Computed values

According to DFT-r2SCAN, a Li–Al defect pair (Li_Ga–Al_Ga) in gallium mononitride has an E(d = 4.5 Å) − E(nearest pair) for q = -2 (lowest found) of 0.01 eV. At the DFT-r2SCAN level, C on O's site next to Nb on Hf's site in monoclinic HfO2 in P21/c shows an E(d = 3.84 Å) − E(nearest pair) for q = -1 (lowest found) of 1.22 eV, an E(d = 4.02 Å) − E(nearest pair) for q = -1 (lowest found) of 1.26 eV, an E(d = 4.24 Å) − E(nearest pair) for q = -1 (lowest found) of 1.27 eV, an E(d = 4.36 Å) − E(nearest pair) for q = -1 (lowest found) of 1.32 eV, an E(d = 4.45 Å) − E(nearest pair) for q = -1 (lowest found) of 1.24 eV and an E(d = 4.49 Å) − E(nearest pair) for q = -1 (lowest found) of 1.09 eV.